{"compound": "Mn2Co", "space_group": "P-3m1", "method": "DFT-PBEsol", "remark": "doubtful", "ΔHf [eV atom⁻¹]": 0.04}
{"compound": "ZrCuAg2", "space_group": "I4/mmm", "method": "DFT (LDA)", "ΔHf [eV atom⁻¹]": 0.00}
{"compound": "tetragonal Mg₄CuGa", "space_group": "I422", "system": "(100) biaxial strain, ε = +3%", "method": "PET-MAD-S 1.6 (machine-learned potential)", "remark": "without LO-TO splitting", "highest optical phonon frequency at Γ [1/cm]": 268}
{"compound": "rhombohedral Hg₄ZnS₄Se", "space_group": "R3m", "method": "hybrid DFT (HSE06)", "calculated band gap Eg [eV]": 0.65}
{"compound": "Ta2NbW5", "space_group": "Pmm2", "method": "hybrid DFT (HSE06)", "cell volume per atom [A^3/atom]": 16.8}
{"compound": "tetragonal Ca₁₀CuAg", "space_group": "I4/mmm", "system": "(110) biaxial strain, ε = +2.4%", "method": "HISS", "calculated band gap Eg [eV]": 0.00}
{"compound": "tetragonal CaZnPN", "space_group": "P4/nmm", "method": "DFT (r2SCAN)", "ΔHf [eV atom⁻¹]": -0.69}
{"compound": "trigonal ScCu₂GaO₄", "space_group": "P3̄m1", "system": "(0001) in-plane biaxial strain of +2.25%, no out-of-plane cell relaxation", "method": "DFT (r2SCAN)", "nearest-neighbor distance averaged over all atoms [angstrom]": 1.911, "shortest center-to-vertex distance in the O coordination polyhedron [angstrom]": 1.845, "longest O bond length in the first coordination shell [angstrom]": 2.065}